Calculated properties

We ran DFT (r2SCAN) on Ca5ZnIn4 (P4/mmm) and found that its Re(ε) at 633 nm is -7.9 and its imaginary part of the relative permittivity at 633 nm is 12.
We ran DFT (r2SCAN) on Zr3Co2RuGa3 (P-62m) and found that its C11 is 248 GPa, its C12 is 117 GPa, its C13 is 108 GPa, its C33 is 204 GPa and its C44 is 79.2 GPa.
We ran DFT (r2SCAN) on Ca3AuGa3Ge2 (P-62m) and found that its plasma frequency ωp is 3.10 eV, its rms band velocity at the Fermi level is 6.71 ×10⁵ m/s, its figure of merit ρ0λ is 35.4 ×10⁻¹⁶ Ω m², its lowest Drude plasma frequency is 2.99 eV, its max. plasma freq. is 3.31 eV and its resistivity–mean free path product along the best axis is 29.6 ×10⁻¹⁶ Ω m².
We ran hybrid DFT (HSE06) on C13H18N2O4 (Cc) and found that its calculated E_gap is 4.09 eV.
We ran DFT (r2SCAN) on ordered Cd0.25Zn0.75O (Pmn2_1) and found that its C44 is 31.0 GPa, its C55 is 31.6 GPa and its C66 is 31.1 GPa.
We ran r2SCAN+rVV10 on RaPb3Cl8 (Pm-3m) and found that its average Ra Bader charge is 1.64 e, its average Pb Bader charge is 1.39 e and its average Cl Bader charge is -0.73 e.
We ran DFT (r2SCAN) on MnFeIr2 (P4/mmm) and found that its avg. Bader vol. (Mn) is 9.5 Å3, its avg. Bader vol. (Fe) is 9.6 Å3 and its avg. Bader vol. (Ir) is 17.5 Å3.
We ran DFT (r2SCAN) on Na2PaMoO6 (C2/m) and found that its conduction-band effective mass is 2.20 m_0.
When Mg3Cu2Al (Fd-3m) is calculated with DFT (r2SCAN), the plasma frequency ωp is 3.14 eV, the rms band velocity at the Fermi level is 5.42 ×10⁵ m/s and the figure of merit ρ0λ is 31.2 ×10⁻¹⁶ Ω m².
We ran r2SCAN+rVV10 on CsTlGeBr2Cl2 (I4mm) and found that its magnitude of e²qQ/h at the Cl site is 24.8 MHz and its highest Cl NQR frequency is 12.4 MHz.
When Ba2ZnO3 (C2/c) is calculated with r2SCAN + SOC, the valence-band spin splitting is 0.00 meV, the spin-splitting parameter α of the valence band is 0.00 eV Å, the conduction-band spin splitting is 0.00 meV and the spin-splitting strength α in the conduction band is 0.00 eV Å.
When Ni2CuZn6 (P-3m1) is calculated with DFT (r2SCAN), the R at λ = 450 nm is 56 %, the R at λ = 550 nm is 40 %, the R at λ = 633 nm is 47 % and the R at λ = 650 nm is 52 %.